Calculated properties

Task: estimate the PBEsol on rescaled r²SCAN geometries result for cleavage through a sheet of Si on N sites in the (10-10) plane of TaN (P-6m2) (WC-type structure, 2.95 Si per nm² or 1 per 4 primitive cells of the plane, neutral cell, cut between atomic planes 1.70 Å apart, with N outermost on one side and Ta on the other) (remark: not checked against measurements; may be of another magnetic state; the clean faces are a reconstruction, which may need heat to form).
Answer: change in the relaxed work of separation per Si atom (its segregation energy from the crystal to the new surface, negative if it embrittles) -3.12 eV, relative change in the relaxed work of separation (from the pure crystal's) -35.4 % and relaxed work of separation (both faces together) 2.71 J/m²